When Zn2Ru2Y4BC in Pmma (2/2 SL) is calculated with HSE06 (remark: doubtful: it includes the strain energy of another functional's geometry), the formation energy from the elements is -0.44 eV/atom.

We ran LDA on ordered CaRhSi0.5Ge0.5N in P2_1/m (2/2 SL) and found that its formation energy from the elements is -1.04 eV/atom.

When W2C3 in Cmcm is calculated with r2SCAN, the formation energy from the elements is 0.87 eV/atom.

We ran PBEsol on ordered Ba0.5Ca0.5Au3Ga in P4mm (2/2 SL) and found that its formation energy from the elements is -0.51 eV/atom.